Calculated properties

Within r²SCAN on r²SCAN+rVV10 geometries, a surface N atom (bonded to 2 H and Si, and to Zr of the adsorbate; 0.1 Å above the adsorbate-free surface's top heavy atom) beside intact adsorbed ZrCl4 on a-Si3N4 with 4.3 NH2/nm² and 4.3 NH/nm² (coverage 0.86 per nm²) (remark: one small patch, and a learned potential made the glass; the surface is metastable, as it has a lower form) is found to have a Bader effective charge of nitrogen in the ground state of -1.62 e and a final-state Bader charge of N, including the core-hole charge of -1.47 e.